pristine W(110), bis(acetylacetonato)dicarbonylruthenium adsorbed, slab cell with a surface area of 1.48 nm² by r²SCAN+rVV10 (remark: crowded by its periodic images; the adsorbed molecule has a nearly broken bond) -> shortest distance from the molecule's Ru to the surface's W 2.51 Å
Cl-covered α-cristobalite SiO2(101) (Cl coverage 4.9 nm⁻²), (cyclopentadienyl)tris(dimethylamido)hafnium adsorbed, slab cell with a surface area of 1.63 nm² by HSE06-D3(BJ)//r²SCAN+rVV10 (remark: not checked against measurements) -> molecular adsorption energy (negative if bound) -0.71 eV